Computed values

InGaZnO4 in a low-density amorphous state at 5.53 g/cm³, O atom (neighbours Zn at 2.00 Å (which has 4 O), Zn at 2.04 Å (4 O), In at 2.14 Å (5 O), In at 2.20 Å (4 O); 3.53 Å from the defect) at an O vacancy holding one H (charge 0; as H on metal; the missing O was bonded to 3 In and 1 Zn; nearest metals In at 1.8 Å, Zn at 2.2 Å, In at 2.5 Å, In at 2.7 Å and In at 2.8 Å); LAK on r2SCAN geometries (remark: a learned potential made the glass; it may ionize in a larger cell; this form is never the stable one in HSE06); net s spin on the atom (in its PAW sphere) 0.009 electrons; net p spin on the atom (in its PAW sphere) 0.074 electrons